γ′-TaCo₃, (111) surface plane, outermost layer TaCo₃, subsurface TaCo₃ by DFT-r2SCAN → E_surf 2.60 J/m²
tetragonal Ca₄AsNSe [I4mm], (100) surface plane, outermost layer Ca₄AsNSe, subsurface Ca₄AsNSe by DFT-r2SCAN → E_surf 0.80 J/m²
SnNb3S6 [P6322], (0001) surface, ending in half a plane of Sn over 3 S by DFT-r2SCAN → E_surf 0.18 J/m²
monoclinic ZrO₂, (001) surface plane, outermost layer O, subsurface O and Zr by DFT-r2SCAN → E_surf 1.63 J/m²; vs experiment: ZrO2 (monoclinic, P21/c): mean surface energy = 3.4 J/m² (surface enthalpy, anhydrous surface, averaged over facets, calorimetry on nanoparticles)
cubic Sc₂PtZn [Fm-3m], (111) surface plane, outermost layer half a layer of Zn, subsurface Sc by DFT-r2SCAN → E_surf 1.45 J/m²
monoclinic CoAl₂Si₂ [C2/m], (100) surface plane, outermost layer 2 Al, subsurface Si by DFT-r2SCAN → E_surf 1.29 J/m²
orthorhombic TmAu₃ [Pmmn], (100) surface plane, outermost layer TmAu₃, subsurface TmAu₃ by DFT-r2SCAN → E_surf 1.09 J/m²
steedeite (NaMn₂H₂Si₃BO₁₁), (001) surface plane, outermost layer H (out of NaH), subsurface O, B, O, HO, O, O, Na (out of NaH), Si, Si and O by r2SCAN+U → E_surf 0.48 J/m²
LiNbO3-type ZnTiO₃, (11-20) surface plane, outermost layer half a layer of O, subsurface half a layer of O and O by DFT-r2SCAN → E_surf 1.36 J/m²
monoclinic Y₅HfN₆ [C2/m], (10-1) surface plane, outermost layer N, subsurface Y₅HfN₄ by DFT-r2SCAN → E_surf 1.22 J/m²
hexagonal MgMoN₂ [P6₃/mmc], (10-11) surface plane, outermost layer half a layer of Mg, subsurface Mo by DFT-r2SCAN → E_surf 2.97 J/m²
cubic YbRh [Pm-3m], (111) surface plane, outermost layer half a layer of Rh, subsurface Yb by DFT-r2SCAN → E_surf 1.51 J/m²